When TaNb3N4O4 (Cm) is calculated with r²SCAN (remark: without LO-TO splitting), the highest Γ-point phonon frequency is 936 cm⁻¹. We ran MEAM (force field) on Ti5Pd (Cmmm, No. 65) (+3% strain along [100], no Poisson relaxation) and found that its lowest zone-center optical phonon frequency (negative if imaginary) is 65.73 cm⁻¹. We ran HSE on SrN6 (Fddd, No. 70) and found that its calculated VBM–CBM gap is 5.00 eV. When Cs4RbCuO2Se (P4/mmm, No. 123) is calculated with MACE-MPA-0 (machine-learned potential), the modulus of rigidity (Hill average) is 7.88 GPa, the Hill-averaged Young's modulus is 20.92 GPa, the elastic stiffness coefficient c11 is 35.92 GPa, the elastic stiffness coefficient c12 is 10.75 GPa, the elastic stiffness coefficient c13 is 11.33 GPa and the elastic stiffness coefficient c33 is 43.72 GPa. When AlB2-type LuB2 is calculated with GGA-PBEsol, the calculated VBM–CBM gap is 0.00 eV. We ran PET-OMAD-S (machine-learned potential) on BaCaAu2P2 (P-3m1, No. 164) and found that its elastic stiffness coefficient c44 is 33.16 GPa, its Poisson's ratio (Voigt–Reuss–Hill average) is 0.261, its polycrystalline P-wave velocity is 3.926 km s⁻¹, its polycrystalline transverse sound velocity is 2.232 km s⁻¹ and its θD from elastic constants is 262.0 K. We ran SevenNet-0 (machine-learned potential) on VAg3Au (Cmcm, No. 63) (remark: not the ground state) and found that its ΔHf is 0.17 eV atom⁻¹. We ran rev-vdW-DF2 on Y2IrSi (Amm2) and found that its ΔHf is -0.86 eV atom⁻¹. When HfZr2Pt3Zn3 (Amm2) is calculated with r²SCAN+rVV10, the density of states within about 0.2 eV of the Fermi energy is 0.561 states/eV per atom. We ran PET-OMat-S (machine-learned potential) on CaCu2Zn2B (P4/mmm, No. 123) and found that its elastic stiffness coefficient c44 is 45.57 GPa, its Poisson's ratio (Voigt–Reuss–Hill average) is 0.285, its polycrystalline P-wave velocity is 5.084 km s⁻¹, its polycrystalline transverse sound velocity is 2.786 km s⁻¹ and its θD from elastic constants is 371.8 K. When BaSc3Al8 (P3m1, No. 156) is calculated with OFR2, the calculated VBM–CBM gap is 0.00 eV. When Ba3MgC4N8 (R-3m, No. 166) is calculated with r²SCAN (remark: doubtful: the cell and its end members may not have kept one structure), the ΔH_mix relative to MgCN2 (R-3m) and BaCN2 (R-3m) is 79.37 meV per atom. When Cu6InSn (P-6m2, No. 187) is calculated with GAM, the density of states within about 0.2 eV of the Fermi energy is 0.306 states/eV per atom. When Mo2Cu3Ag3 (Amm2, No. 38) is calculated with BLYP, the calculated VBM–CBM gap is 0.00 eV. When RbNaTeBr4Cl2 (C2) is calculated with r²SCAN, the V/N is 37.0 Å^3/atom. When Cs2LiMoF6 (Fm-3m) is calculated with HSE, the calculated VBM–CBM gap is 4.47 eV. We ran HSE on K2MgGeTe4 (I-42m, No. 121) and found that its calculated lowest direct band-gap energy E_dir is 1.521 eV. When BaAu3B2 (P6/mmm) is calculated with r²SCAN, the V/N is 16.8 Å^3/atom. We ran HSE on Sr2AsBr (R-3m) (+3.6% biaxial strain in the (0001) plane, other dimensions held) and found that its calculated lowest direct band-gap energy E_dir is 2.013 eV. When RhCu2 (C2/m) is calculated with r²SCAN, the θD from elastic constants is 335.8 K. We ran MS0 on K3AgBr2 (I4/mmm, No. 139) and found that its V/N is 38.6 Å^3/atom. When TaNbCN (P63mc) is calculated with r²SCAN, the density of states within about 0.2 eV of the Fermi energy is 0.286 states/eV per atom. When Ag2CdGeS4 (I-4, No. 82) ((001) biaxial strain, ε = +1.5%) is calculated with GGA-PBEsol, the E(ε) − E(0) is 1.556 meV per atom and the ⟨σ∥⟩ (tension positive) is 0.737 GPa. We ran HSE12 on BaSrIn4S4Se4 (C222, No. 21) (at 4 gigapascals) and found that its lowest zone-center optical phonon frequency (negative if imaginary) is 40.38 cm⁻¹. When NiCu3Mg2 (P-3m1, No. 164) is calculated with PET-OMat-S (machine-learned potential), the ΔHf is 0.13 eV atom⁻¹. When Sc3NiCu2 (Cmmm, No. 65) ((001) biaxial strain, ε = +3%) is calculated with PET-OMat-S (machine-learned potential), the E(ε) − E(0) is 11.02 meV per atom and the ⟨σ∥⟩ (tension positive) is 3.679 GPa. We ran GGA-PBEsol on Mg3InGaO6 (R3m, No. 160) and found that its calculated VBM–CBM gap is 2.16 eV. We ran rev-vdW-DF2 on IrTeBr (P3m1, No. 156) and found that its calculated lowest direct band-gap energy E_dir is 1.176 eV. When Sn8GeSi (I-4) is calculated with r²SCAN, the V/N is 32.2 Å^3/atom. When YSc3In2N6 (P3m1, No. 156) is calculated with PET-OMat-S (machine-learned potential), the V/N is 12.5 Å^3/atom. When KCuCl2 (I-42d, No. 122) ((001) biaxial strain, ε = +0.75%) is calculated with r²SCAN, the ε(0) is 9.3. When HfGeO4 (P21212, No. 18) is calculated with r²SCAN, the ΔHf is -2.70 eV atom⁻¹.